First-principles data

compound & functional & remark & result \\
\hline
P63/mcm Hf5Si3(0001) on P-3m1 CaZn2P2(0001) & r²SCAN+rVV10 with HSE06 band edges & this method failed a lab check: a barrier's change between two metals on one substrate & n-SBH 0.51 eV; p-SBH 0.98 eV \\
interface of SrTiO$_{3}$ with La$_{0.5}$Y$_{0.5}$Al$_{0.25}$In$_{0.75}$O$_{3}$, coherently strained to (001)-oriented SrTiO$_{3}$ & a dielectric-dependent hybrid + spin-orbit coupling & this method failed a lab check: barrier for electrons & conduction-band offset (La$_{0.5}$Y$_{0.5}$Al$_{0.25}$In$_{0.75}$O$_{3}$ minus SrTiO$_{3}$) 1.947 eV \\
HfRu(110) on a hexagonal C(0001) substrate & r²SCAN+rVV10 & - & work of separation (WoS) 0.87 J/m²; shortest distance across the interface 2.33 angstrom; interfacial contact potential 0.22 eV \\
WS2 on PtTe2 & r²SCAN+rVV10 with HSE06 band edges & this method failed a lab check: barrier for holes & valence-band offset (PtTe$_{2}$ minus WS$_{2}$) 1.260 eV \\
RuAs$_{2}$(010) on a SiGe(110) substrate & r²SCAN+rVV10 & - & work of separation (WoS) 2.26 J/m²; shortest distance across the interface 2.42 angstrom; interfacial dipole -0.18 eV \\
Au(111)–LiF(110) interface & r²SCAN+rVV10 & this method failed a lab check: a work of adhesion's change between two substrates & interfacial cleavage energy 0.48 J/m²; work of adhesion W$_{ad}$ (at most 2γ_metal) 0.48 J/m²; Young–Dupré contact angle 127 ° \\
TiSi/CdSe(0001) interface & r²SCAN with HSE06 band edges & this method failed a lab check: a barrier's change between two contacts on one III–V crystal; this method failed a lab check: a barrier's change between two nitrides or other such compounds on Si or Ge & n-SBH -0.33 eV; p-SBH 1.75 eV \\
WSi$_{2}$N$_{4}$/Sb$_{2}$Te$_{2}$Se heterobilayer & r²SCAN+rVV10 with HSE06 band edges & - & conduction-band offset (WSi$_{2}$N$_{4}$ minus Sb$_{2}$Te$_{2}$Se) 1.423 eV \\
a-BeO gate dielectric on Si & r²SCAN with hybrid band edges & a learned potential made the glass; this method failed its lab check & conduction-band offset (BeO minus Si) 2.825 eV; valence-band offset (Si minus BeO) 4.393 eV \\
Cu$_{2}$SiS$_{3}$(010) grown on TlF(100) & r²SCAN+rVV10 with HSE06 band edges & - & valence-band offset (Cu$_{2}$SiS$_{3}$ minus TlF) -0.02 eV; conduction-band offset (Cu$_{2}$SiS$_{3}$ minus TlF) -1.01 eV \\
F-43m ZnS(110) on R-3 MgPdF6(01-12) & r²SCAN+rVV10 & - & work of separation (WoS) 0.56 J/m²; shortest distance across the interface 2.03 angstrom; interfacial dipole -1.16 eV \\
TiC on In2AsP(001) & r²SCAN with HSE06 band edges & this method failed a lab check: a barrier's change between two contacts on one III–V crystal; this method failed a lab check: a barrier's change between two nitrides or other such compounds on Si or Ge & n-SBH -0.35 eV; p-SBH 1.10 eV \\